{"compound": "Fe3Co4Ni5", "space_group": "P2/m", "method": "BEEF-vdW", "electronic density of states near the Fermi level (within about 0.4 eV) [states/eV per atom]": 0.819, "near-EF spin polarization [%]": -53.80, "maximum site-projected spin moment [μB]": 2.714}
{"compound": "cubic ordered Hf₀.₅Ti₀.₅Al₂", "space_group": "F4̄3m", "system": "neutral Ti vacancy (VTi), 48-atom cell, from the pure elements", "method": "GGA-PBEsol", "formation enthalpy [eV]": 2.8}
{"compound": "Ti4Co7Ge6", "space_group": "Im-3m", "system": "Mo substituting for Ti, 1 in 8", "method": "GGA-PBEsol", "substitution energy [eV]": 2.0}
{"compound": "monoclinic ordered Mn₂Co₄AlSn₀.₅Si₀.₅", "space_group": "C2/m", "method": "DFT-LDA", "remark": "doubtful: it includes the strain energy of another functional's geometry", "E_f [eV atom⁻¹]": -0.3}
{"compound": "orthorhombic LiH₂OCl", "space_group": "Pmma", "system": "P at the O position (PO), 1 in 8", "method": "BLYP", "total spin moment per cell [μB]": 1, "maximum site-projected spin moment [μB]": 0.387}
{"compound": "orthorhombic TiRh₃Au₅", "space_group": "Imm2", "method": "r²SCAN", "average distance from Au to its 12 nearest neighbors [Å]": 2.845}
{"compound": "monoclinic Al₅As₃Se₃", "space_group": "Pm", "system": "neutral interstitial As (Asᵢ), 33-atom cell", "method": "mBJ", "total spin moment per cell [μB]": 1, "maximum site-projected spin moment [μB]": 0.317}
{"compound": "orthorhombic BaMg₂Ga₆ (100)", "space_group": "Immm", "system": "6.5 Å film", "method": "r²SCAN", "electronic density of states near the Fermi level (within about 0.2 eV) [states/eV per atom]": 0.492}
{"compound": "orthorhombic AgInSnSe₄", "space_group": "Imma", "method": "HSE", "mass density [g/cm^3]": 5.974, "average distance from each atom to its closest neighbor [Å]": 2.655, "a [Å]": 8.030, "cell length b [Å]": 8.025, "length of lattice vector c [Å]": 11.34, "average distance from Ag to its 4 nearest neighbors [Å]": 2.637}
{"compound": "tetragonal LaCoSb₂", "space_group": "P4/nmm", "method": "HSE", "calculated band-gap energy [eV]": 0.0}
{"compound": "orthorhombic MnCr₂WO₈", "space_group": "Cmmm", "method": "GGA-PBEsol", "remark": "not the ground state", "polycrystalline P-wave velocity [km/s]": 7.200, "transverse acoustic velocity vT in polycrystalline form [km/s]": 3.832, "elastic Debye temperature θD [K]": 593.3}
{"compound": "C11b Cr₂Al", "space_group": "I4/mmm", "system": "Cu at the Cr position (CuCr), 1 in 18", "method": "GGA-PBEsol", "electronic density of states near the Fermi level (within about 0.4 eV) [states/eV per atom]": 0.727}
{"compound": "orthorhombic Fe₂CoPtB₂ (110)", "space_group": "Fmm2", "system": "7.4 Å film", "method": "GGA-PBEsol", "average distance from each atom to its closest neighbor [Å]": 2.053, "vertical distance between the film's topmost and bottommost nuclei [Å]": 6.378, "minimum interatomic distance [Å]": 1.899}
{"compound": "rhombohedral YRh₂PdGa₄", "space_group": "R3̄m", "method": "PET-MAD-S 1.6 (machine-learned potential)", "remark": "without LO-TO splitting", "highest optical phonon frequency at Γ [cm^-1]": 219}
{"compound": "tetragonal Fe₄Pt₄Ni", "space_group": "I4/mmm", "method": "GGA-PBEsol", "elastic constant C13 [GPa]": 196.8, "elastic constant C33 [GPa]": 261.6, "elastic constant C44 [GPa]": 90.76, "maximum site-projected spin moment [μB]": 2.864, "νH": 0.373, "polycrystalline P-wave velocity [km/s]": 4.526}
{"compound": "orthorhombic Na₂AgP", "space_group": "Cmcm", "method": "r²SCAN", "a [Å]": 8.619, "cell length b [Å]": 7.156, "length of lattice vector c [Å]": 5.566}
{"compound": "rhombohedral Ba₂PI", "space_group": "R3̄m", "method": "r2SCAN+SOC", "hole effective mass (harmonic mean over directions) [m_e]": 1.644}
{"compound": "B2 VRu", "system": "Sb at the Ru position (Sb_{Ru}), 1 in 16", "method": "r²SCAN", "a [Å]": 3.003, "average nearest-neighbor distance at the 8-coordinate dopant site [Å]": 2.613, "per-atom volume change ΔV/V0 [%]": 1.701}
{"compound": "hexagonal LaNiGe (112̄0)", "space_group": "P6₃/mmc", "system": "4.1 Å film", "method": "r²SCAN", "average distance from each atom to its closest neighbor [Å]": 2.483, "vertical distance between the film's topmost and bottommost nuclei [Å]": 2.448, "minimum interatomic distance [Å]": 2.292}
{"compound": "tetragonal CuCd₂AlSe₄", "space_group": "I4̄", "method": "r²SCAN", "elastic constant C33 [GPa]": 74.95, "elastic constant C44 [GPa]": 30.41, "νH": 0.341, "polycrystalline P-wave velocity [km/s]": 4.128, "transverse acoustic velocity vT in polycrystalline form [km/s]": 2.030, "elastic Debye temperature θD [K]": 232.1}
{"compound": "MoReS4", "space_group": "Pc", "system": "sheet, 2 layers", "method": "r2SCAN+D3(BJ)", "cleavage energy [J/m2]": 0.5}
{"compound": "rhombohedral MgNi₂AsO₆", "space_group": "R3", "system": "neutral Ni vacancy (VNi) (site 2 of 2), 40-atom cell", "method": "r²SCAN", "electronic density of states near the Fermi level (within about 0.4 eV) [states/eV per atom]": 0.092, "near-EF spin polarization [%]": 99.10, "total spin moment per cell [μB]": 8, "maximum site-projected spin moment [μB]": 1.552}
{"compound": "monoclinic AgZrPO₅", "space_group": "C2/c", "system": "As at the P position (AsP), 1 in 4", "method": "AM05", "remark": "doubtful: it includes the strain energy of another functional's geometry", "substitution energy [eV]": 4.0}
{"compound": "cubic CrCu₇", "space_group": "Fm3̄m", "system": "Mn at the Cr position (MnCr), 1 in 4", "method": "SevenNet-0 (machine-learned potential)", "substitution energy [eV]": -0.3}